DFT results

formula & system & theory & remark & effective piezoelectric coefficient d$_{33}$,f of a clamped film along the film normal [pm/V] \\
\hline
polar Pca2₁ HfO$_{2}$ containing Y on 6.25% of cation sites together with compensating O-site vacancies on 1.56% of O sites & film orientation (001), biaxial strain -1%, alloy model: one Hf$_{30}$Y$_{2}$O$_{63}$ SQS, domain state: single, tensor axes: 1 = long axis, 3 = P direction from the fluorite reference & r²SCAN & not checked against measurements & -2.26 \\
wurtzite AlN with Sc on 16.7% of the cation sites & (0001) film at -1% biaxial strain, one quasi-random Al40Sc8N48 cell, single domain & r²SCAN & not checked against measurements & 5.28 \\
wurtzite AlN with B on 4.17% of the cation sites & (0001) film at +1% biaxial strain, one quasi-random Al46B2N48 cell, single domain & LDA & the same calculation in r2SCAN+rVV10 missed its lab check & 5.26 \\
wz-GaN & (0001) film strained biaxially by +2%, no domain walls & LDA & not checked against measurements & 2.82 \\
GaN (wurtzite), La content 33.3% of cation sites & (0001) film, +2% biaxial strain, one Ga$_{32}$La$_{16}$N$_{48}$ SQS, single-domain & LDA & the same calculation in r2SCAN+rVV10 missed its lab check; functionals disagree widely & 7.67 \\
polar orthorhombic HfO$_{2}$ (space group Pca2₁) & film orientation (111), biaxial strain +2%, domain state: single, tensor axes: 1 = long axis, 3 = P direction from the fluorite reference & PBEsol & not checked against measurements & -0.92 \\
Al/Ta co-substituted Pca2₁ HfO$_{2}$ (Al on 6.25% of cation sites, Ta on 6.25% of cation sites) & film orientation (001), biaxial strain -2%, alloy model: one Hf$_{28}$Al$_{2}$Ta$_{2}$O$_{64}$ SQS, domain state: single, tensor axes: 1 = long axis, 3 = P direction from the fluorite reference & r²SCAN+rVV10 & not checked against measurements & -1.98 \\
polar Pca2₁ Hf$_{0.5}$Zr$_{0.5}$O$_{2}$ containing Be on 3.12% of cation sites together with compensating O-site vacancies on 1.56% of O sites & film orientation (111), biaxial strain +2%, alloy model: one Zr$_{16}$Hf$_{15}$BeO$_{63}$ SQS, domain state: single, tensor axes: 1 = long axis, 3 = P direction from the fluorite reference & r²SCAN & not checked against measurements & 2.63 \\
polar orthorhombic (Pca21) Hf0.5Zr0.5O2 with uncompensated vacancies on 1.56% of the O sites & (001) film at +2% biaxial strain, one quasi-random Hf16Zr16O63 cell, single domain, axis 1 the long one and 3 along the polarization as counted from fluorite & r²SCAN & not checked against measurements & -6.57 \\